r2SCAN gives Fe3CoPt2Ni6 (Pm) an average distance from Pt to its 12 nearest neighbors of 2.573 angstrom and an average distance from Co to its 12 nearest neighbors of 2.524 angstrom.
r2SCAN gives triclinic Fe2Pd2Ni3Pt3 (P1) an average distance from Pt to its 12 nearest neighbors of 2.673 angstrom.